Simulation summary

Q: What does RPBE ΔSCF on r²SCAN+rVV10 geometries give for a Si atom (bonded to H and Cl, and to 3 Mo of the surface) of intact adsorbed SiH3Cl on pristine Mo(110) (coverage 0.89 per nm²) (remark: its lab check passed, but had no case like this; at best metastable, as a reacted form is lower)?
A: The core-level Si 2p3/2 binding energy (from the Fermi level, calibrated to one measured line) is 100.70 eV.

Q: What does RPBE ΔSCF on r²SCAN+rVV10 geometries give for a Ru atom (bonded to 6 C, and to 4 W of the surface) of intact adsorbed Ru(EtCp)2 on pristine W(110) (coverage 0.88 per nm²) (remark: not checked against measurements; partly dissociated, with a bond stretched by over 18%; less sure for a transition metal in a compound)?
A: The core-level Ru 3d5/2 binding-energy shift (relative to Ru bonded to 10 C in gaseous Ru(EtCp)2, after adding the adsorbate-free surface's work function) is -0.73 eV.

Q: What does DD-RSH-CAM + a hydrogenic model with r²SCAN's band mass give for gadolinium incorporated on the magnesium sublattice in MgSe₄Zn₃ [P-43m] (an ordered alloy) (remark: this method missed its lab check; 4f levels left out)?
A: The transition level above valence band (+1/0) is 3.34 eV and the transition level below conduction band (+1/0) is 0.03 eV.

Task: estimate the HSE06 on r²SCAN+rVV10 geometries result for a vacuum-separated HfO₂ (101) slab containing 8 cation planes and constructed from the non-centrosymmetric orthorhombic structure (space group Pca2_1) (polar axis c, at -1.5% biaxial strain, with 1 × (OH⁻ added on the positive face and H⁺ added on the negative face) per 35 Å² cell) (remark: not checked against measurements; the bare film is only metastable).
Answer: energy change from the bare film (per pair of charges put on the faces, taking up H2O, negative if favorable) -3.406 eV